DFT results

compound; space group; method; result
FePdRhGe; F-43m; DFT (PBEsol); mean atomic volume 13.6 Å^3/atom
Sb4S2Te3Se; Pm; r2SCAN+D3(BJ); "average bond length from Te to its 3 closest atoms 2.962 angstrom; average bond length from Se to its 3 closest atoms 2.788 angstrom"